Calculated properties

Formula  Space group  System  Functional  Remark  Result
vanadium cobalt carbide (V2CoC)  No. 160  on the lattice of V2IrC  r2SCAN  doubtful  density of electronic states g(E) within roughly 0.2 eV on either side of the Fermi level 0.777 states/eV per atom; ⟨vF⟩ 1.533 10⁵ m/s; spin polarization near the Fermi level 4.54 %; largest atomic spin magnetic moment 1.724 Bohr magnetons
Sr-Mg-Cu compound SrMgCu  No. 129  -  r2SCAN  -  density ρ 3.687 g/cc; mean nearest-neighbour (NN) spacing 2.953 Å; lattice parameter a 4.476 Å; lattice constant c 7.890 Å; mean bond length between the Cu site and its 4 nearest neighbours 2.755 Å
Ti2MoSb  P4/mmm  -  PBEsol  -  incompressibility 157 GPa
zinc gallium zirconium nitride (ZnGa2ZrN4)  No. 82  -  r2SCAN  -  V/N 12.5 A^3/atom